First-principles data

crystal	case	functional	remark	binding energy to a neighboring W vacancy (positive = attractive) [eV]	difference in vacancy-mediated diffusion activation energy from W self-diffusion, taken as barrier difference less vacancy binding energy [eV]
Hf substituted at the W position in non-crystalline W₃₆Si₁₄N₅₀	mean over sites	DFT (r2SCAN)	not checked against measurements; a learned potential made the glass; only 2 sites gave a value; sites were chosen for an easy hop of the host's atom	0.50	-0.93